DFT-r2SCAN predicts that orthorhombic Pd3Y2Ge4 (#64) has an average Bader charge of Y of 1.66 e, an average Bader charge of Pd of -0.68 e and an average Bader charge of Ge of -0.32 e.

r²SCAN+rVV10 gives monoclinic BiLaK2S4 (#10) an electron effective mass m* of 0.48 m_e.

DFT-r2SCAN gives monoclinic Zn11AuCa (#12) a PDOS(EF) of calcium 3d orbitals per eV per atom of Ca of 0.81, a PDOS(EF) of gold 5d orbitals per eV per atom of Au of 0.087 and a PDOS(EF) of zinc 3d orbitals per eV per atom of Zn of 0.008.

DFT-HSE06 predicts that rhombohedral Zn3SrK2F12 (#166) has a calculated energy band gap of 0.0 eV.

DFT-r2SCAN predicts that tetragonal Ga3PdSc4 (#123) has an elastic modulus c11 of 123 GPa, an elastic modulus c12 of 77.7 GPa, an elastic modulus c13 of 78.3 GPa, an elastic modulus c33 of 112 GPa, an elastic modulus c44 of 63.7 GPa and an elastic modulus c66 of 67.3 GPa.

r²SCAN+U predicts that triclinic FeSn2V3P6O24 (#1) has a magnetic moment of 0.0 μB/atom.

DFT-r2SCAN predicts that SrAg2ZnIn (Imm2) has a main component Vzz of the EFG tensor at Sr of -1.53 ×10²¹ V/m², a strontium electric field gradient (EFG) asymmetry parameter of 0.82, a Sr NQCC (absolute value) of 11.3 MHz, a maximum strontium nuclear quadrupole resonance (NQR) frequency of 1.78 MHz, a main component Vzz of the EFG tensor at Zn of 2.43 ×10²¹ V/m² and a zinc electric field gradient (EFG) asymmetry parameter of 0.47.

DFT-r2SCAN predicts that tetragonal SnAlHf6 (#123) has a K0 of 115 GPa.